Computed values

Ca-Cd-Bi compound Ca$_{2}$CdBi$_{2}$ (space group No. 36), (010) facet, 17.5 Å film
functional: HSE06
EA: 2.70 eV

Pb$_{5}$CdS$_{6}$ (lead cadmium sulfide) (space group No. 12), (010) facet, 12.3 Å film
functional: BEEF-vdW
EA: 3.46 eV

YMoN$_{3}$ (yttrium molybdenum nitride) (space group No. 11), (110) facet, 6.0 Å film
functional: r²SCAN
EA: 3.78 eV

Cs-Sr-Bi compound CsSrBi (space group No. 129), (101) facet, 9.6 Å film
functional: HSE06
EA: 1.71 eV

(010)-oriented Pb$_{4}$SnSe$_{2}$Te$_{3}$ surface (space group No. 44), 6.3 Å film
functional: PBEsol
EA: 3.36 eV

WMoS$_{3}$Se (space group No. 8), isolated sheet, 3 layers
functional: r2SCAN+D3(BJ)-ATM
remark: doubtful
EA: 5.20 eV

(010)-oriented wolframite-type nickel(II) tungstate surface, 16.9 Å film
functional: r2SCAN+rVV10
remark: not the ground state
EA: 6.18 eV

FrRb4H5 (space group Immm), (100) surface, 4.2 Å film
functional: HISS
EA: 0.75 eV

(010)-oriented scandium sesquisulfide surface (space group No. 70), 7.7 Å film
functional: HSE06
EA: 3.91 eV

CsK$_{2}$OsO$_{4}$ (cesium potassium osmium oxide) (space group No. 119), (100) facet, 6.4 Å film
functional: r²SCAN
EA: 2.36 eV

Ca2SnTe3 (space group P-3m1), (11-20) surface, 13.4 Å film
functional: HSE06
EA: 2.87 eV

Na$_{2}$LiCoH$_{6}$ (sodium lithium cobalt hydride) (space group No. 164), (11-20) facet, 10.0 Å film
functional: rev-vdW-DF2
EA: 2.98 eV

Hf$_{2}$Pt$_{2}$S$_{3}$Se$_{5}$, neutral S-on-Pt antisite (S$_{Pt}$) in a sheet, 36-atom cell
functional: PBEsol
remark: doubtful
EA: 4.89 eV

KFeMo$_{2}$O$_{8}$ (potassium iron molybdenum oxide) (space group No. 164), (10-10) facet, 9.8 Å film
functional: HSE06
EA: 4.18 eV

CdBr2 (space group R-3m), sheet, 2 layers
functional: r2SCAN+rVV10
EA: 3.85 eV

(100)-oriented Sr$_{2}$MnO$_{3}$Cl surface (space group No. 129), 7.7 Å film
functional: r2SCAN+rVV10
EA: 3.20 eV